First-principles data

With DD-PBE0, we obtain for V_O defect in amorphous Sn-Zn oxide, Sn/Zn = 1/1 (Fermi level at the conduction band minimum (CBM), statistics over 24 possible electron trap sites) (remark: a learned potential made the glass; not checked against measurements) a share of sites whose stable charge is 0 of 83 % and a share of sites whose stable charge is +2 of 17 %.